DFT results

RPBE+U predicts that the (001) monoclinic K1 Mn1 S2 surface in No. 15 (7.3 Å thick film) (remark: doubtful: it includes the strain energy of another functional's geometry) has a surface energy of 0.14 J/m².

revPBE predicts that the (111) L12 AuCu3 surface (8.6 Å thick film) has a surface energy of 1.24 J/m².

DFT (PBE) gives the (110) surface of Sc3InN4 in P4/mmm (11.3 Å film) (remark: doubtful: it includes the strain energy of another functional's geometry) a surface energy of 0.94 J/m².

PET-OMat-S (machine-learned potential) gives the (100) cristobalite-type boron arsenate surface (4.5 Å thick film) a surface energy of 1.32 J/m².

DFT-LDA predicts that the (110) surface of AgCuAl2 in P4mm (4.0 Å film) has a surface energy of 1.30 J/m².

r2SCAN meta-GGA gives the (001) monoclinic O5 Ta1 V1 surface in No. 11 (12.4 Å thick film) a surface energy of 0.72 J/m².

DFT (PBEsol) predicts that the (100) orthorhombic hafnia surface in No. 29 (7.8 Å thick film) has a surface energy of 1.48 J/m².

DFT (PBEsol) predicts that the (100) E-phase TiNiSi surface (12.3 Å thick film) (remark: doubtful: it includes the strain energy of another functional's geometry) has a surface energy of 3.09 J/m².

PET-OMat-S (machine-learned potential) gives the (110) surface of Li3Sb in Fm-3m (13.9 Å film) a surface energy of 0.54 J/m².

r2SCAN meta-GGA gives the (11-20) surface of Hf3ZrCN3 in R3m (6.5 Å film) (remark: doubtful: it includes the strain energy of another functional's geometry) a surface energy of 3.15 J/m².

MEAM (force field) gives the (11-20) rhombohedral C3 Si5 surface in No. 160 (6.4 Å thick film) a surface energy of 1.71 J/m².

DFT (PBEsol) gives the (010) surface of Mg2Zn3Te5 in R3m (8.7 Å film) a surface energy of 0.30 J/m².